Computed values

According to DFT (r2SCAN), a neutral vacant silicon site in Ge<sub>11</sub>Si (R3) (48-atom cell) has a mean outward shift of the defect site's first shell of neighbours of -0.290 Å and a largest shift of a host atom of 0.353 Å.
At the DFT (r2SCAN) level, a neutral vacant silicon site in Cr<sub>2</sub>Si<sub>2</sub>O<sub>7</sub> (C2/m) (33-atom cell) (remark: not the ground state) shows a mean outward shift of the defect site's first shell of neighbours of 0.127 Å and a largest shift of a host atom of 0.332 Å.
According to DFT (PBEsol), a neutral Te vacancy (site 1 of 3) in Ge6SSe2Te3 (P1) (24-atom cell) has a mean outward shift of the defect site's first shell of neighbours of -0.220 Å and a largest shift of a host atom of 0.811 Å.
According to hybrid DFT (HSE06), a neutral In-on-Sc antisite in Y3Sc2InN6 (P2/m) (24-atom cell) has a mean outward shift of the defect site's first shell of neighbours of 0.068 Å and a largest shift of a host atom of 0.099 Å.